r2SCAN run on Al2 Mg1 O4 (Fd-3m), spinel, shear system (111)[-1-12], other stress components relaxed (remark: past the first instability in r2SCAN) finished: strain perpendicular to the slip plane at a shear strain of 24.5% = 2.2 %, strain perpendicular to the slip plane at a shear strain of 28% = 3.0 %, strain perpendicular to the slip plane at a shear strain of 31.5% = 3.8 %, strain perpendicular to the slip plane at a shear strain of 35% = 4.6 %
r2SCAN run on Al1 As1 (F-43m), sheared along [-1-12] on (111), cell otherwise free to relax finished: strain perpendicular to the slip plane at a shear strain of 1.4% = 0.0 %, strain perpendicular to the slip plane at a shear strain of 3.5% = 0.0 %, strain perpendicular to the slip plane at a shear strain of 7% = 0.1 %, strain perpendicular to the slip plane at a shear strain of 10.5% = 0.3 %, strain perpendicular to the slip plane at a shear strain of 14% = 0.5 %, strain perpendicular to the slip plane at a shear strain of 17.5% = 0.9 %
r2SCAN run on Mo1 Si2 (P6222), C40 structure, (11-21)[1-100] shear, all other stress components relaxed (remark: treated as a metal, though r2SCAN gives it a small gap) finished: strain perpendicular to the slip plane at a shear strain of 21% = 4.9 %, strain perpendicular to the slip plane at a shear strain of 22.8% = 5.8 %, strain perpendicular to the slip plane at a shear strain of 24.5% = 6.8 %